Computed values

Calculations on CaMgAu2Si [I-4m2, no. 119] (using the CaMgAu2Al cell parameters) with DFT-r2SCAN yield a density of states within about 0.2 eV of the Fermi level of 0.503 states/eV per atom, a Drude plasma energy (mean over directions) of 5.306 eV, a Drude plasma energy (in the basal plane) of 5.249 eV, a Drude plasma energy (along c) of 5.419 eV, a resistivity times mean free path, ρλ (mean over directions) of 12.21 10⁻¹⁶ Ω m² and a resistivity times mean free path, ρλ (in the basal plane) of 11.89 10⁻¹⁶ Ω m².
With HISS, we obtain for HfPdIn [P63/mmc] a density of states within about 0.2 eV of the Fermi level of 0.440 states/eV per atom.
With AM05, we obtain for Nb2CN [P6_3/mmc, no. 194] a density of states within about 0.2 eV of the Fermi level of 0.370 states/eV per atom.
With DFT-r2SCAN, we obtain for Cu3AlNi2 [P3m1, no. 156] (using the Ru3AlNi2 cell parameters) a density of states within about 0.2 eV of the Fermi level of 0.608 states/eV per atom, a spin polarisation near the Fermi level of -35.46 % and a largest spin moment on one atom of 0.884 μB.
With DFT (LDA), we obtain for MgZnAl [P-62m, no. 189] a density of states within about 0.2 eV of the Fermi level of 0.345 states/eV per atom.
With WC, we obtain for LaSbAs [P-6m2, no. 187] a density of states within about 0.2 eV of the Fermi level of 0.659 states/eV per atom.
With r²SCAN+SOC, we obtain for BaCaAuAg [Amm2, no. 38] a density of states within about 0.2 eV of the Fermi level of 0.618 states/eV per atom and a mean Fermi velocity of 4.434 10⁵ m/s.
With DFT-r2SCAN, we obtain for Heusler Co2MnGa [Fm-3m, no. 225] (under uniaxial strain of +0.8% in the [110] direction) a density of states within about 0.2 eV of the Fermi level of 0.683 states/eV per atom, a mean Fermi velocity of 2.277 10⁵ m/s, a spin polarisation near the Fermi level of 13.86 %, a largest spin moment on one atom of 3.014 μB, an energy relative to the unstrained cell of 0.677 meV/atom and a uniaxial stress, positive in tension of 2.128 GPa. As measured, unstrained Co2MnGa (L21, Fm-3m) has an ordered moment of 3 μB (for Mn).
Calculations on YPd6Zn [P4/mmm, no. 123] with optB88-vdW yield a density of states within about 0.2 eV of the Fermi level of 0.948 states/eV per atom.
Calculations on TaCuAg [P4/nmm, no. 129] with DFT-HSE06 yield a density of states within about 0.2 eV of the Fermi level of 0.387 states/eV per atom.
With MS-B86bl, we obtain for Mg4YSc3Ir2 [Amm2, no. 38] a density of states within about 0.2 eV of the Fermi level of 0.566 states/eV per atom.
Calculations on SrGa6 [P4/mmm] with DFT (LDA) yield a density of states within about 0.2 eV of the Fermi level of 0.348 states/eV per atom.
With DFT-HSE06, we obtain for Ba2RuRhGe2 [P-4m2, no. 115] (ε = +1% along [100], all other strain components zero) a density of states within about 0.2 eV of the Fermi level of 0.709 states/eV per atom, an energy relative to the unstrained cell of 1.085 meV/atom and a uniaxial stress, positive in tension of 1.148 GPa.
Calculations on Ni2Ge [P63/mmc] with MS-PBEl yield a density of states within about 0.2 eV of the Fermi level of 0.596 states/eV per atom.
Calculations on SnSi4C [Imm2] (at 4 GPa) with DFT-HSE06 yield a density of states within about 0.2 eV of the Fermi level of 0.058 states/eV per atom.
With r²SCAN+rVV10, we obtain for TaW2CN2 [C2, no. 5] (5 GPa) a density of states within about 0.2 eV of the Fermi level of 0.303 states/eV per atom.
With rev-vdW-DF2, we obtain for BaPd2As2 [P4/mmm] a density of states within about 0.2 eV of the Fermi level of 0.557 states/eV per atom.
With DFT-PBEsol, we obtain for CdPt5As [P4/mmm, no. 123] (using the CdPt5P cell parameters) a density of states within about 0.2 eV of the Fermi level of 0.446 states/eV per atom.
With DFT-r2SCAN, we obtain for Sc4AlC2Sb [P-6m2] a density of states within about 0.2 eV of the Fermi level of 0.328 states/eV per atom.
With WC, we obtain for Mg2Li [C2/c] a density of states within about 0.2 eV of the Fermi level of 0.440 states/eV per atom.
Calculations on ReFeB2 [Amm2, no. 38] with PBEsol+SOC yield a density of states within about 0.2 eV of the Fermi level of 0.639 states/eV per atom, a largest spin moment on one atom of 1.498 μB and a largest orbital moment on one atom, in size of 0.040 μB.
Calculations on BaZnGa2Al [I-4m2, no. 119] with MS-PBEl yield a density of states within about 0.2 eV of the Fermi level of 0.342 states/eV per atom.
With LDA (VWN), we obtain for MnOsAl [P4/nmm, no. 129] (ε = +2% along [100], all other strain components zero) a density of states within about 0.2 eV of the Fermi level of 0.939 states/eV per atom.
With DFT-r2SCAN, we obtain for K2MoBr6 [R-3, no. 148] a density of states within about 0.2 eV of the Fermi level of 0.561 states/eV per atom, a spin polarisation near the Fermi level of 100 % and a largest spin moment on one atom of 1.703 μB.